DFT results

Q: What does RPBE on rescaled r²SCAN geometries give for P at an interstitial site in iridium monosilicide (Pnma) (alternative low-energy site, P kicks out a host Si atom and occupies its site, coordinated by 6 Ir and 2 Si, 0.14 Å from the nearest ideal Si position, with host Si displaced off-lattice) (remark: not checked against measurements; the lowest interstitial has a host atom off its site, which may take a high barrier to reach)?
A: The energy above the r2SCAN ground-state configuration (P coordinated by 6 Ir and 2 Si, host Si displaced from its lattice position, ZPE not included) is 0.05 eV.

Task: estimate the r²SCAN+rVV10 on rescaled r²SCAN geometries result for Ar at an interstitial site in tantalum heminitride (P-31m) (alternative low-energy configuration, Ar coordinated to 6 Ta and 8 N, 2.16 Å from the closest Ta site of the defect-free lattice) (remark: not checked against measurements; the lowest interstitial has a host atom off its site, which may take a high barrier to reach).
Answer: ΔE vs. r2SCAN ground-state site (Ar coordinated by 6 Ta + 6 N, off-site host Ta), excl. ZPE 0.20 eV

Task: estimate the RPBE on rescaled r²SCAN geometries result for interstitial S in TiSi2 (Fddd) (another low site, S takes a site of Si and pushes that atom out, S next to 5 Ti and 7 Si, host Si displaced off the lattice sites, 0.06 Å from the nearest ideal Si site) (remark: not checked against measurements; the lowest interstitial has a host atom off its site, which may take a high barrier to reach).
Answer: energy above the r2SCAN ground-state configuration (S coordinated by 5 Ti and 4 Si, host Si displaced from its lattice position, ZPE not included) 0.08 eV

Task: estimate the PBEsol on rescaled r²SCAN geometries result for C at an interstitial site in tungsten silicide (I4/mmm) (alternative low-energy configuration, C coordinated to 2 W and 4 Si, 1.61 Å from the closest W site of the defect-free lattice) (remark: not checked against measurements).
Answer: ΔE without ZPE vs. the lowest-energy r2SCAN site (C next to 3 Si and 2 W) 0.08 eV

Q: What does r²SCAN+rVV10 on rescaled r²SCAN geometries give for B at an interstitial site in dititanium nitride (P42/mnm) (other low-energy geometry: B_N with the ejected host N off-lattice, B–Ti coordination number 6, B offset 0.04 Å from the nearest ideal N site) (remark: not checked against measurements)?
A: The ΔE without ZPE vs. the lowest-energy r2SCAN site (B next to 6 Ti and 2 N) is 0.07 eV.

Q: What does r²SCAN+rVV10 on rescaled r²SCAN geometries give for Cl at an interstitial site in iridium(IV) oxide (P42/mnm) (alternative low-energy site, Cl kicks out a host O atom and occupies its site, coordinated by 3 Ir and 5 O, 0.38 Å from the nearest ideal O position, with host O displaced off-lattice) (remark: not checked against measurements)?
A: The energy above the r2SCAN ground-state configuration (Cl coordinated by 3 Ir and 2 O, host O displaced from its lattice position, ZPE not included) is 0.08 eV.

Q: What does r²SCAN+rVV10 on rescaled r²SCAN geometries give for He at an interstitial site in titanium monoaluminide (P4/mmm) (alternative low-energy configuration, He coordinated to 2 Ti and 2 Al, 1.57 Å from the closest Ti site of the defect-free lattice) (remark: not checked against measurements; run without spin, though r2SCAN would give the crystal moments)?
A: The ΔE without ZPE vs. the lowest-energy r2SCAN site (He next to 1 Ti and 4 Al) is 0.07 eV.

Task: estimate the r2SCAN meta-GGA result for C at an interstitial site in molybdenum mononitride (Pnma) (other low-energy geometry: C_N with the ejected host N off-lattice, C–Mo coordination number 6, C offset 0.07 Å from the nearest ideal N site) (remark: not checked against measurements).
Answer: site energy relative to the r2SCAN minimum, C surrounded by 6 Mo with displaced host N, ZPE-uncorrected 0.05 eV

Q: What does r2SCAN meta-GGA give for He at an interstitial site in palladium (Fm-3m) (another low-energy configuration, He with 3 neighboring Pd, 1.42 Å from the closest Pd site of the perfect crystal) (remark: not checked against measurements; run without spin, though r2SCAN would give the crystal moments)?
A: The relative energy E_rel with respect to the site most favoured by r2SCAN (He with 6 neighbouring Pd, no zero-point correction) is 0.10 eV.

Q: What does r2SCAN meta-GGA give for interstitial I in Ni3Al (Pm-3m) (another low site, I takes a site of Al and pushes that atom out, I next to 12 Ni, one Al atom moved from its own site to a site of Ni, host Ni displaced off the lattice sites, 0.04 Å from the nearest ideal Al site) (remark: not checked against measurements; run without spin, though r2SCAN would give the crystal moments; the lowest interstitial has a host atom off its site, which may take a high barrier to reach; the small cell strains the interstitial, raising its energy)?
A: The relative energy (above r2SCAN's most stable site, which has I next to 12 Ni, one Al atom moved from its own site to a site of Ni, host Ni displaced off the lattice sites; without zero-point energy) is 0.07 eV.

Task: estimate the r2SCAN meta-GGA result for S at an interstitial site in dinickel silicide (Pnma) (other low-energy configuration (not the ground-state site), S next to 4 Ni and 2 Si, Si host atoms pushed off lattice sites, d = 1.04 Å to nearest ideal Si site) (remark: not checked against measurements; the small cell strains the interstitial, raising its energy).
Answer: ΔE without ZPE vs. the lowest-energy r2SCAN site (S next to 4 Ni and 2 Si) 0.16 eV

Task: estimate the r2SCAN meta-GGA result for O at an interstitial site in nickel monosilicide (Pnma) (other low-lying O configuration, 3 Si nearest neighbours, Ni atoms displaced from ideal positions, 1.17 Å to nearest ideal Ni site) (remark: not checked against measurements).
Answer: ΔE without ZPE vs. the lowest-energy r2SCAN site (O next to 1 Si and 3 Ni) 0.01 eV